Computed values

Within r²SCAN with HSE06 band edges, H_i in Cu2MgSnS4 (I-42m) (in the growth limit that most favours this defect) is found to have a formation energy with Fermi level at valence band top (charge +1) of 0.77 eV, a formation energy with Fermi level at valence band top (charge 0) of 2.21 eV and a formation energy with Fermi level at valence band top (charge -1) of 3.05 eV.
BaGe2P2(101) (P4_2mc) (outermost layer 2 Ge, subsurface Ge and BaP2, from the bulk band edges) was studied in hybrid DFT (HSE06), where its ionization energy equals 4.61 eV.
Within DFT (r2SCAN), LaSi3N5(010) (P2_12_12_1) (outermost layer La, subsurface N, Si and N, from the bulk band edges) is found to have an ionization energy of 3.78 eV.
CsCl-type MgPd(110) (outermost layer MgPd, subsurface MgPd) was studied in DFT (r2SCAN), where its outer atoms move out from slab middle (Mg) equals 0.10 Å and its outer atoms move out from slab middle (Pd) equals -0.17 Å.